- Tc₃MnCu₃CaO₁₂ (R3̄): r2SCAN+U density 6.23 g/cm³, energy above competing phases 10 meV/atom, states at Fermi level 0.10 per eV per atom
- CuMn₃Po₄ (Pccm): DFT (r2SCAN) density 7.22 g/cm³, energy above competing phases 55 meV/atom, cohesive energy 3.01 eV/atom, states at Fermi level 0.34 per eV per atom
- InZn₂AgSe₄ (Pmn2₁): r2SCAN+rVV10 density 5.58 g/cm³, energy above competing phases 13 meV/atom, cohesive energy 3.15 eV/atom
- Zr2PON (P-3m1): r2SCAN+rVV10 density 5.57 g/cm³, energy above competing phases 37 meV/atom, cohesive energy 6.88 eV/atom
- WTaCuO₇ (P2₁): r2SCAN+rVV10 density 7.63 g/cm³, energy above competing phases 35 meV/atom, cohesive energy 6.24 eV/atom
- Ge₂WO₇ (P2₁/c): r2SCAN+rVV10 density 7.35 g/cm³, energy above competing phases 54 meV/atom, cohesive energy 5.67 eV/atom
- santarosaite (CuB₂O₄): r2SCAN+U+rVV10 density 4.03 g/cm³, energy above competing phases -41 meV/atom; vs observed: density 3.859 g/cm³ (tetragonal)
- Cr₃Fe₅Ni₃MgO₁₆ (R3m): DFT (r2SCAN) density 5.18 g/cm³, energy above competing phases 22 meV/atom, cohesive energy 5.28 eV/atom
- Al₆Ge (Cmcm): DFT (r2SCAN) density 3.16 g/cm³, energy above competing phases 38 meV/atom, cohesive energy 3.60 eV/atom, states at Fermi level 0.32 per eV per atom
- Ru₂BiO₅ (P4/mmm): r2SCAN+rVV10 density 8.49 g/cm³, energy above competing phases 302 meV/atom, cohesive energy 4.70 eV/atom, states at Fermi level 0.29 per eV per atom
- MnHoPS (P3m1): r2SCAN+rVV10 density 5.44 g/cm³, energy above competing phases 81 meV/atom, states at Fermi level 0.03 per eV per atom
- NaK₂I₂ (P4/nmm): rev-vdW-DF2 density 2.66 g/cm³, states at Fermi level 0.12 per eV per atom
- FeY₂S₅ (P1): r2SCAN+rVV10 density 4.21 g/cm³, energy above competing phases 77 meV/atom, cohesive energy 5.28 eV/atom, states at Fermi level 0.08 per eV per atom
- NbMo7Si16 (P4/mmm): DFT (r2SCAN) density 6.22 g/cm³, cohesive energy 5.48 eV/atom, states at Fermi level 0.159 per eV per atom
- AuMgYO₃ (C2/m): DFT (r2SCAN) density 6.26 g/cm³, energy above competing phases 277 meV/atom, cohesive energy 5.34 eV/atom
- Mn3P2 (P42/nmc): r2SCAN+rVV10 density 4.17 g/cm³, cohesive energy 4.00 eV/atom; vs observed: Mn3P2 (phase not stated): density 5.12 g/cm³ (291 K)
- CsSc₃In₃NO₂F₂₀ (P1̄): DFT (r2SCAN) density 3.67 g/cm³, energy above competing phases 16 meV/atom, cohesive energy 4.70 eV/atom
- MnTi₁₅C₁₃ (R3m): DFT (r2SCAN) density 4.78 g/cm³, cohesive energy 6.85 eV/atom, states at Fermi level 0.261 per eV per atom
- GaAsSe (Pm): DFT (r2SCAN) density 4.75 g/cm³, energy above competing phases 31 meV/atom, cohesive energy 3.21 eV/atom
- VIrBi₂Te₆ (P1̄): r2SCAN+rVV10 density 7.80 g/cm³, energy above competing phases 75 meV/atom, cohesive energy 3.56 eV/atom, states at Fermi level 0.26 per eV per atom
- IrCo₂Mn (P4/nmm): DFT (r2SCAN) density 11.99 g/cm³, energy above competing phases 110 meV/atom, cohesive energy 5.08 eV/atom, states at Fermi level 0.88 per eV per atom
- RuSnTeO₇ (P2₁/c): r2SCAN+rVV10 density 6.82 g/cm³, cohesive energy 4.59 eV/atom
- MnV (Pm3̄m): OFR2 density 7.64 g/cm³, states at Fermi level 0.25 per eV per atom
- Cu₃YO₃ (Pnna): DFT (r2SCAN) density 5.78 g/cm³, energy above competing phases 36 meV/atom, cohesive energy 5.15 eV/atom
- InMo₃ (Pm3̄n): DFT (r2SCAN) density 10.14 g/cm³, cohesive energy 4.69 eV/atom, states at Fermi level 0.501 per eV per atom
- Ag3GaSnO5 (P-1), no spin: r2SCAN+rVV10 density 7.40 g/cm³, cohesive energy 4.22 eV/atom
- HgMg₃O₄ (Pmn2₁): DFT (r2SCAN) density 5.36 g/cm³, energy above competing phases 128 meV/atom, cohesive energy 4.32 eV/atom
- Cs5GeO3(NH)(NH2) (P1): DFT (r2SCAN) density 4.60 g/cm³, energy above competing phases 43 meV/atom, cohesive energy 3.31 eV/atom
- CuZr₂Si (Pnma): DFT (r2SCAN) density 6.50 g/cm³, energy above competing phases 57 meV/atom, cohesive energy 5.58 eV/atom, states at Fermi level 0.49 per eV per atom
- Fe₅Si₃ (Cmmm), spin-paired calculation: DFT (r2SCAN) density 7.40 g/cm³, cohesive energy 4.69 eV/atom, states at Fermi level 0.605 per eV per atom; vs observed: Fe5Si3 (hexagonal, P63/mcm): density 6.55 g/cm³
- AsF (P1): r2SCAN+rVV10 density 4.07 g/cm³, energy above competing phases 20 meV/atom, cohesive energy 3.48 eV/atom
- LiSr3OsO6 (R-3c): DFT (r2SCAN) density 6.14 g/cm³, energy above competing phases -75 meV/atom, cohesive energy 5.40 eV/atom